Calculations on the (1-10) surface of Te2O3F2 (space group P-1) (ending in O over O and TeF, from the bulk band edges) with r2SCAN+rVV10 yield an ionization potential (IP) of 6.7 eV.
Calculations on the (01-18) surface of GaAlP2 (space group R3m) (ending in GaAlP2 over GaAlP2, from the bulk band edges) with r²SCAN yield an ionization potential (IP) of 5.7 eV.
With r²SCAN, we obtain for the (10-1) surface of Sr2LaSbO6 (space group P21/c) (ending in O over O and O, from the bulk band edges) an ionization potential (IP) of 5.6 eV.
With HSE06, we obtain for Ag₂CuFeF₇(1 1 1̄) surface (space group C2/c) (top layer 2 F, then F, from the bulk band edges) an ionization potential (IP) of 7.7 eV.
With r2SCAN+rVV10, we obtain for MgHg₃Te₄(0 1 0) surface (space group Pmn2₁) (top layer Hg₂Te₂, then MgHgTe₂, from the bulk band edges) an ionization potential (IP) of 5.4 eV.
Calculations on SmCrS₃(1 0 1) surface (space group Pnma) (top layer S, then Sm, from the bulk band edges) with r²SCAN (remark: 4f levels left out) yield an ionization potential (IP) of 5.8 eV.
With HSE06, we obtain for Cs₂TeO₄(0 0 1) surface (space group Pnma) (top layer O, then CsTeO, from the bulk band edges) an ionization potential (IP) of 8.1 eV.
Calculations on the (100) surface of BaDy2PdO5 (space group P4/mbm) (ending in Dy over 2 O, from the bulk band edges) with HSE06 (remark: 4f levels left out) yield an ionization potential (IP) of 3.8 eV.
With r²SCAN, we obtain for orthorhombic ZnTa₂O₆(1 3 1) surface (top layer 2 O, then O and 2 O, from the bulk band edges) an ionization potential (IP) of 7.7 eV.
Calculations on AgRu(SO₄)₂(1 0 1̄) surface (space group C2/m) (top layer O, then 3 O, from the bulk band edges) with HSE06 yield an ionization potential (IP) of 7.5 eV.
Calculations on the (001) surface of BaAl2O4 (space group P212121) (ending in Ba2O2 over Al2O3, from the bulk band edges) with HSE06 yield an ionization potential (IP) of 5.8 eV.
With r2SCAN+rVV10, we obtain for HgCdTe₂(1 1 0) surface (space group Pmn2₁) (top layer HgCdTe₂, then HgCdTe₂, from the bulk band edges) an ionization potential (IP) of 5.2 eV.